Simulation summary

| Compound | Case | Functional | Remark | Result |
|---|---|---|---|---|
| wurtzite Al<sub>0.75</sub>Sc<sub>0.25</sub>N containing 8.33 at.% yttrium relative to total cations | (0001)-oriented film at +1% biaxial strain, single Al<sub>32</sub>Sc<sub>12</sub>Y<sub>4</sub>N<sub>48</sub> special quasirandom structure | r²SCAN+rVV10 | - | average AIM (Bader) charge of Al 2.49 e; average AIM (Bader) charge of Y 1.97 e; average AIM (Bader) charge of Sc 1.89 e; average AIM (Bader) charge of N -2.30 e |
| initially bare Mo(110), after adsorbing 14.3 N per nm² | 0.84 nm² cell | r²SCAN+rVV10 | a rebuilt layer, which a real surface needn't reach; from a provisional projection | mean ICOHP per N–Mo bond, added N with 3 Mo neighbours -5.54 eV; avg. N-Mo bond order from ICOBI, added N on 3 Mo 0.83 |
| substitutional N on the O site in amorphous In-Zn-O (In:Zn = 1:2) | O site, d(O–Zn) = 1.92, 1.99, 2.06 Å and d(O–In) = 2.28 Å in the defect-free cell | HSE | a learned potential made the glass; not checked against measurements, and a related check on crystals missed; a single hole may be bound too weakly; one site in one model | effective electron correlation energy (U) -0.37 eV |
| adsorbate-free Si(001)-(2×1) | reaction AsH3(g) → AsH2* + H* (dissociative adsorption) at the two atoms of one dimer (bare Si and bare Si), 2.36 nm² surface cell | RPBE//r²SCAN+rVV10 | r2SCAN+rVV10 missed its lab check on barriers | activation barrier from the adsorbed state 0.53 eV; energy of the transition state above the separated reactants 0.10 eV; ΔE‡_rev 1.97 eV |